Simulation summary

amorphous InGaZnO4, Ga atom (bonded to 4 O; to 5 O without the defect; 2.60 Å from the defect) at an O vacancy holding one H (charge -1; as H on metal; the missing O was bonded to 1 In and 2 Ga; nearest metals Ga at 1.5 Å, Zn at 1.6 Å, Zn at 2.3 Å, Ga at 2.5 Å and Ga at 3.0 Å) by r2SCAN (remark: not checked against measurements; a learned potential made the glass; metals trap two of the electrons, and in HSE06 such forms are almost never as stable as charge +1; without the cell's charged background, about 0.2 eV higher per unit of positive charge; with the core hole its sign may differ) => initial-state Ga 1s binding-energy shift (relative to its element's mean in the defect-free film) 0.05 eV, initial-state Ga 1s binding-energy shift (relative to the same atom without the defect) 0.48 eV